{"formula": "Sc₂AsSb", "sg": "R-3m", "xc": "SevenNet-l3i5 (machine-learned potential)", "G_Hill [GPa]": 30.47, "isotropic Young's modulus in the Voigt–Reuss–Hill (VRH) scheme [GPa]": 80.17, "single-crystal elastic constant C11 [GPa]": 107.3, "single-crystal elastic constant C12 [GPa]": 50.83, "single-crystal elastic constant C13 [GPa]": 57.89, "single-crystal elastic constant C33 [GPa]": 103.7}
{"formula": "LuMg₄La₃", "sg": "P4/mmm", "xc": "SevenNet-l3i5 (machine-learned potential)", "G_Hill [GPa]": 10.34, "isotropic Young's modulus in the Voigt–Reuss–Hill (VRH) scheme [GPa]": 28.41, "single-crystal elastic constant C11 [GPa]": 40.86, "single-crystal elastic constant C12 [GPa]": 36.19, "single-crystal elastic constant C13 [GPa]": 35.11, "single-crystal elastic constant C33 [GPa]": 44.15}
{"formula": "Ni₅PdPt₄", "sg": "P4/mmm", "xc": "EAM (force field)", "G_Hill [GPa]": 56.35, "isotropic Young's modulus in the Voigt–Reuss–Hill (VRH) scheme [GPa]": 154.6, "single-crystal elastic constant C11 [GPa]": 285.7, "single-crystal elastic constant C12 [GPa]": 140.5, "single-crystal elastic constant C13 [GPa]": 182.4, "single-crystal elastic constant C33 [GPa]": 227.9}
{"formula": "GaAl₅NP₃As₂", "sg": "Pm", "xc": "PET-OMAD-S (machine-learned potential)", "G_Hill [GPa]": 39.11, "isotropic Young's modulus in the Voigt–Reuss–Hill (VRH) scheme [GPa]": 101.3, "ν (Hill average)": 0.295, "empirical Vickers hardness estimate [GPa]": 5.905, "isotropic aggregate V_P [km s⁻¹]": 6.358, "transverse acoustic velocity v_T in polycrystalline form [km s⁻¹]": 3.426}
{"formula": "CrV₂Ti", "sg": "Immm", "xc": "MACE-MPA-0 (machine-learned potential)", "G_Hill [GPa]": 38.84, "isotropic Young's modulus in the Voigt–Reuss–Hill (VRH) scheme [GPa]": 107.4, "ν (Hill average)": 0.383, "isotropic aggregate V_P [km s⁻¹]": 5.776, "transverse acoustic velocity v_T in polycrystalline form [km s⁻¹]": 2.520, "Debye temperature Θ_D from the average sound velocity [K]": 354.1}
{"formula": "Co₄Fe₃Si", "sg": "I4/mmm", "xc": "PET-OMat-S (machine-learned potential)", "G_Hill [GPa]": 80.40, "isotropic Young's modulus in the Voigt–Reuss–Hill (VRH) scheme [GPa]": 210.0, "single-crystal elastic constant C11 [GPa]": 318.4, "single-crystal elastic constant C12 [GPa]": 58.85, "single-crystal elastic constant C13 [GPa]": 158.8, "single-crystal elastic constant C33 [GPa]": 235.6}
{"formula": "Mg4Sc2N", "sg": "I4/mmm", "xc": "PET-OMat-S (machine-learned potential)", "G_Hill [GPa]": 31.74, "isotropic Young's modulus in the Voigt–Reuss–Hill (VRH) scheme [GPa]": 79.52, "single-crystal elastic constant C11 [GPa]": 89.18, "single-crystal elastic constant C12 [GPa]": 55.54, "single-crystal elastic constant C13 [GPa]": 28.79, "single-crystal elastic constant C33 [GPa]": 83.23}
{"formula": "MnRbSe₂", "sg": "C2/c", "xc": "SevenNet-0 (machine-learned potential)", "G_Hill [GPa]": 4.82, "isotropic Young's modulus in the Voigt–Reuss–Hill (VRH) scheme [GPa]": 12.48, "largest normal-mode wavenumber at the simulation cell's Brillouin-zone center [cm-1]": 248.2, "ν (Hill average)": 0.294, "isotropic aggregate V_P [km s⁻¹]": 2.060, "transverse acoustic velocity v_T in polycrystalline form [km s⁻¹]": 1.113}